We ran r²SCAN on monoclinic CaMgAuGa (space group C2/m, #12) and found that its volume-specific absorption cross-section σ$_{abs}$/V of a small sphere in H₂O (400–700 nm) is 20 μm²/μm³ and its volume-specific absorption cross-section σ$_{abs}$/V of a small sphere in H₂O (700–1350 nm) is 4.7 μm²/μm³.

We ran r²SCAN on monoclinic CsCuGeF$_6$ (space group C2, #5) and found that its electron mass in a direction 8° away from the perpendicular to the b–c plane is 0.59 m_0, its electron m* (∥ b) is 0.73 m_0 and its effective electron mass at 8° to the c direction is 0.82 m_0.

When tetragonal Cs$_2$YbIBrCl$_2$ (space group I4mm, #107) is calculated with r²SCAN+rVV10, the electron DOS mass m$_{de}$ is 0.35 m_0, the conduction-band effective DOS at room temperature is 5.2e+18 per cm³, the energy of the next conduction band above the lowest one is 0.19 eV, the hole mass is 49 m_0, the m*$_{DOS}$,h is 35 m_0 and the effective density of states in the valence band at room temperature is 5.3e+21 per cm³.

When tetragonal Sr$_2$Cu$_3$InGa$_4$ (space group P$\bar{4}$m2, #115) is calculated with r²SCAN, the imaginary part of the interband dielectric function at 3 eV is 8.5 and the imaginary part of the interband dielectric function at 5 eV is 5.5.

We ran r²SCAN on tetragonal Y$_4$MgGa$_3$ (space group P4/mmm, #123) and found that its distance between the nearest yttrium and gallium atoms is 3.10 Å and its distance between the nearest yttrium and magnesium atoms is 3.16 Å.

We ran r²SCAN on cubic LiTaCoGa (space group F$\bar{4}$3m, #216) and found that its CBM effective mass is 3.00 m_0.

When monoclinic niobium trisulphide (space group P2$_1$/c, #14) is calculated with r²SCAN+rVV10, the Bader partial charge averaged over Nb sites is 1.75 e and the Bader partial charge averaged over S sites is -0.58 e.

When monoclinic Sn$_3$BrF$_5$ (space group P2$_1$/c, #14) is calculated with r²SCAN shifted to the HSE06 gap, the refractive index at 589 nm for light polarized at 30° to a is 2.03, the index of refraction along b at a wavelength of 589 nm is 2.07 and the refractive index (589 nm, 11° from c) is 2.08.

We ran r²SCAN on monoclinic Cu$_3$Zn$_7$ (space group C2/m, #12) and found that its lightness in the CIE L*a*b* color space is 89, its a* (CIELAB colour) is 0.00, its CIELAB b* is 1 and its C*$_{ab}$ is 1.

We ran r²SCAN+rVV10 on triclinic C$_{12}$H$_{15}$ClN$_2$OS (space group P$\bar{1}$, #2) and found that its avg. Bader vol. (C) is 9.2 Å3, its avg. Bader vol. (H) is 6.6 Å3, its avg. Bader vol. (O) is 13.7 Å3, its avg. Bader vol. (N) is 13.8 Å3, its avg. Bader vol. (S) is 25.4 Å3 and its avg. Bader vol. (Cl) is 32.0 Å3.

When tetragonal RbKPdH$_2$ (space group I4mm, #107) is calculated with r²SCAN, the distance between the nearest palladium and hydrogen atoms is 1.68 Å, the distance between the nearest rubidium and hydrogen atoms is 2.86 Å and the distance between the nearest potassium and hydrogen atoms is 2.92 Å.

When C6H8N4S (space group C2/c) is calculated with r²SCAN+rVV10, the S 3p PDOS per atom integrated over occupied states is 4.5 and the mean energy of the filled sulfur 3p states measured from the valence band edge is -1.26 eV.

We ran r²SCAN+rVV10 on K2SrCdSb2 (space group Pmc21) and found that its single-crystal elastic constant C44 is 15.5 GPa, its single-crystal elastic constant C55 is 21.9 GPa and its single-crystal elastic constant C66 is 12.6 GPa.

We ran r²SCAN on hexagonal MgZr$_5$Sb$_3$ (space group P6$_3$/mcm, #193) and found that its modulus of rigidity is 62.1 GPa, its tensile modulus is 157 GPa, its negative ratio of transverse to axial strain is 0.26, its ρ is 7.23 g/cm3, its modulus of hydrostatic compression is 110 GPa and its universal anisotropy factor A$_U$ is 0.30.

We ran r²SCAN on monoclinic Al$_3$Pu(BO$_3$)$_4$ (space group C2, #5) and found that its V/N is 9.2 Å³ per atom.

When cubic Zr$_4$Ru$_7$As$_6$ (space group Im$\bar{3}$m, #229) is calculated with r²SCAN, the Zr 4d PDOS per atom integrated over occupied states is 3.0, the normalized first moment of the occupied Zr 4d projected density of states about E$_F$ is -3.28 eV, the Ru 4d PDOS per atom integrated over occupied states is 7.3, the normalized first moment of the occupied Ru 4d projected density of states about E$_F$ is -2.75 eV, the As 4s PDOS per atom integrated over occupied states is 1.5 and the normalized first moment of the occupied As 4s projected density of states about E$_F$ is -12.54 eV.